Q: What does r2SCAN give for cristobalite-type boron phosphate in I-4 (+1.5% equibiaxial strain in (001)) (remark: without LO-TO splitting)?
A: The highest optical phonon frequency at Γ is 1134 cm⁻¹.

Q: What does MACE-MPA-0 (machine-learned potential) give for Ni$_3$Pd in C2/m (remark: without LO-TO splitting)?
A: The highest optical phonon frequency at Γ is 265 cm⁻¹.